Calculations on a neutral Ta vacancy defect in Ta3B2 in P4/mbm, #127 (Wyckoff position 2a at (0, 0, 0), Ta-rich limit) with r²SCAN yield an E_form of 3.57 eV.